Sn$_2$Si$_3$ (Cm), neutral H$_{i}$, 30-atom simulation cell / DFT-r2SCAN / DOS near E$_F$ (about ±0.4 eV) 0.134 states/eV per atom
Sn$_2$Te$_3$ (R$\bar{3}$m) / DFT (LDA) / DOS near E$_F$ (about ±0.4 eV) 0.512 states/eV per atom
TaWMo$_2$Se$_8$ (Cm), Nb$_{Mo}$ (site 1 of 2), site fraction 1/4 / DFT-r2SCAN (remark: doubtful: the cells may differ in a second way, such as a distortion that only some of them made, so their differences needn't come from the stated change) / DOS near E$_F$ (about ±0.4 eV) 0.410 states/eV per atom
VZn$_7$ (Fm$\bar{3}$m) / DFT (LDA) / DOS near E$_F$ (about ±0.4 eV) 0.463 states/eV per atom
Zr$_2$AgIn (I4/mmm), Pb$_{In}$, site fraction 1/8 / DFT-PBEsol / DOS near E$_F$ (about ±0.4 eV) 0.920 states/eV per atom
TiCo$_2$Al$_2$ (I4/mmm) / DFT-r2SCAN / DOS near E$_F$ (about ±0.4 eV) 0.828 states/eV per atom / spin polarisation near the Fermi level -41.76 % / highest spin magnetic moment among all atomic sites 1.738 μB
Au$_2$Ag$_2$Sn (C2/c) / HSEsol / DOS near E$_F$ (about ±0.4 eV) 0.232 states/eV per atom
6H-BaFeO$_3$ / DFT-PBEsol / DOS near E$_F$ (about ±0.4 eV) 0.258 states/eV per atom / spin polarisation near the Fermi level -55.90 % / highest spin magnetic moment among all atomic sites 3.419 μB